Calculated properties

Q: What does TASK give for Sn2Pb2SSe3 (space group P3m1) (at 3 GPa)?
A: The computed band gap is 1.24 eV.

Q: What does LAK give for Y<sub>3</sub>HfO (space group Pm-3m, No. 221)?
A: The computed band gap is 0.00 eV.

Task: estimate the evGW@r2SCAN result for Sc<sub>2</sub>Si<sub>4</sub>O<sub>11</sub> (space group P-1, No. 2).
Answer: computed band gap 8.29 eV

Task: estimate the PBEsol result for HoKSe<sub>2</sub> (space group R-3m, No. 166) (remark: doubtful: the gap is so narrow that the bands may be crossed or inverted).
Answer: computed band gap 0.12 eV

Q: What does DD-r2SCANH give for C<sub>7</sub>H<sub>10</sub>O<sub>5</sub> (space group P1, No. 1)?
A: The computed band gap is 9.29 eV.

Q: What does r²SCAN give for CeNF (space group R-3m) (+1.8% shear strain between [1-100] and [0001])?
A: The computed band gap is 1.13 eV.

Task: estimate the HSE06 result for TlICl<sub>6</sub> (space group R-3m, No. 166).
Answer: computed band gap 2.68 eV

Task: estimate the HSE06 result for Y3Ni3Sn (space group Cmcm).
Answer: computed band gap 0.00 eV